Si(100)-(2×1) with a monolayer of hydrogen (one H on every dimerized Si), reaction Si-H* + SiH2(NMe2)2 → Si-SiH2(NMe2)* + HNMe2 (ligand exchange on a hydrogen-ended surface), in-plane supercell area of 1.18 nm² by HSE06-D3(BJ)//r²SCAN+rVV10 with a CCSD(T) cluster correction (remark: not checked against measurements; the by-product is still bonded) -> reaction energy from isolated reactants to adsorbed products (before desorption) 0.44 eV